Simulation summary

Crystal  Space group  Functional  Result
B5SeS4  P-1  r2SCAN  calculated smallest direct band-gap energy E_g,dir 2.94 eV
monoclinic Sr6Y2Al4O15  C2, #5  r2SCAN  enthalpy of formation -3.35 eV per atom
monoclinic K3Te7  C2/m, #12  r2SCAN  enthalpy of formation -0.60 eV per atom
Ba4MgZr3O11  Amm2  r2SCAN  D_calc 5.69 g/cm3; cohesion energy 6.40 eV per atom
tetragonal NaVN2  I-42d, #122  PBE  atomic volume 13.8 Å³/atom
TlCoO2  I-42d  HSE06  HSE06 band gap 1.94 eV
tetragonal Cu2GaAlS4  I-4, #82  HSE06  calculated band gap 2.61 eV
Sr2MnGeO6  Fm-3m  r2SCAN  net magnetization 0.00 μB/atom
TlSe-type TlInS2  -  r²SCAN, from the elastic constants  polycrystalline P-wave velocity V_P 2.73 km s⁻¹; polycrystalline shear wave velocity v_s 1.46 km s⁻¹; θ_D from the elastic constants C_ij 158 K
monoclinic NaLiLu2O4  P2/c, #13  HSE06  net magnetization 0.00 μB/atom
orthorhombic AgPt3O6  Cmmm, #65  r2SCAN  enthalpy of formation -0.58 eV per atom
SrCaBr4  P2/c  optB88-vdW  net magnetization 0.00 μB/atom